Computed values

[PBE0] Ag2Cu2TiTe4 in I-42m: elastic modulus C33 = 65.82 GPa, elastic modulus C44 = 17.71 GPa, Poisson's ratio (Hill) = 0.312, longitudinal sound velocity v_l (polycrystalline) = 3.263 km/s, S-wave velocity of the polycrystalline material = 1.705 km/s, elastic Debye temperature θ_D = 189.2 K
[HSE06] MgYIr2In2 in P-3m1: elastic modulus C33 = 99.60 GPa, elastic modulus C44 = 33.96 GPa, Poisson's ratio (Hill) = 0.377, longitudinal sound velocity v_l (polycrystalline) = 3.716 km/s, S-wave velocity of the polycrystalline material = 1.652 km/s, elastic Debye temperature θ_D = 205.5 K
[PBEsol] TaTi2W3 in P4/mmm: elastic modulus C33 = 297.6 GPa, elastic modulus C44 = 57.75 GPa, Drude plasma energy ħω_p averaged over directions = 7.622 eV, unscreened plasma energy in the basal plane = 7.836 eV, intraband plasma energy for polarisation parallel to the c axis = 7.174 eV, direction-averaged ρλ = 4.777 10⁻¹⁶ Ω m²
[PBEsol] tetragonal Y4Sc in I4/m: elastic modulus C33 = 62.78 GPa, elastic modulus C44 = 35.28 GPa, Drude plasma energy ħω_p averaged over directions = 3.499 eV, unscreened plasma energy in the basal plane = 3.240 eV, intraband plasma energy for polarisation parallel to the c axis = 3.967 eV, direction-averaged ρλ = 12.66 10⁻¹⁶ Ω m²
[PBEsol] tetragonal ZrVP in I4/mmm: elastic modulus C33 = 326.4 GPa, elastic modulus C44 = 106.3 GPa, Poisson's ratio (Hill) = 0.288
[PBEsol] Lu3C2 in P-3m1: elastic modulus C33 = 80.93 GPa, elastic modulus C44 = 14.72 GPa, Drude plasma energy ħω_p averaged over directions = 2.263 eV, unscreened plasma energy in the basal plane = 2.606 eV, intraband plasma energy for polarisation parallel to the c axis = 1.337 eV, direction-averaged ρλ = 25.64 10⁻¹⁶ Ω m²
[PBEsol] tetragonal LaRu2Ga2C in P4/mmm: elastic modulus C33 = 240.3 GPa, elastic modulus C44 = 84.47 GPa, Poisson's ratio (Hill) = 0.245, longitudinal sound velocity v_l (polycrystalline) = 5.896 km/s, S-wave velocity of the polycrystalline material = 3.428 km/s, elastic Debye temperature θ_D = 452.2 K
[PBEsol] tetragonal YIrNiP2 in I-4m2: elastic modulus C33 = 281.6 GPa, elastic modulus C44 = 82.08 GPa, Drude plasma energy ħω_p averaged over directions = 3.922 eV, unscreened plasma energy in the basal plane = 3.212 eV, intraband plasma energy for polarisation parallel to the c axis = 5.053 eV, direction-averaged ρλ = 13.50 10⁻¹⁶ Ω m²
[PBEsol] tetragonal BaPt3Ga4 in P4/mmm: elastic modulus C33 = 136.7 GPa, elastic modulus C44 = 33.92 GPa, Poisson's ratio (Hill) = 0.392, longitudinal sound velocity v_l (polycrystalline) = 3.540 km/s, S-wave velocity of the polycrystalline material = 1.490 km/s, elastic Debye temperature θ_D = 186.6 K
[WC] Cs3F2Cl in P-3m1: elastic modulus C33 = 33.10 GPa, elastic modulus C44 = 14.37 GPa, Poisson's ratio (Hill) = 0.305, longitudinal sound velocity v_l (polycrystalline) = 2.877 km/s, S-wave velocity of the polycrystalline material = 1.523 km/s, elastic Debye temperature θ_D = 162.9 K
[PBEsol] trigonal LaAuMgSb2 in P3m1: elastic modulus C33 = 64.32 GPa, elastic modulus C44 = 8.20 GPa, Poisson's ratio (Hill) = 0.346, longitudinal sound velocity v_l (polycrystalline) = 3.349 km/s, S-wave velocity of the polycrystalline material = 1.627 km/s, elastic Debye temperature θ_D = 176.8 K
[PBEsol] tetragonal Zr2PdGa in P4/mmm: elastic modulus C33 = 200.2 GPa, elastic modulus C44 = 78.69 GPa, Drude plasma energy ħω_p averaged over directions = 4.229 eV, unscreened plasma energy in the basal plane = 4.564 eV, intraband plasma energy for polarisation parallel to the c axis = 3.463 eV, direction-averaged ρλ = 13.02 10⁻¹⁶ Ω m²